| Compound | System | Theory | Remark | ¹⁷O quadrupolar coupling constant C_Q [MHz] |
|---|---|---|---|---|
| InGaZnO4 (amorphous, low density, 5.53 g/cm³) | O atom (bonded to 1 In and 2 Zn; 3.51 Å from the defect) at an O vacancy (charge +2; the missing O was bonded to 1 Ga and 3 Zn; nearest metals Ga at 2.3 Å, Zn at 2.6 Å, Zn at 3.1 Å, Zn at 3.5 Å and Ga at 3.6 Å) | LAK on r²SCAN geometries | such values missed their lab check; a learned potential made the glass | 3.53 |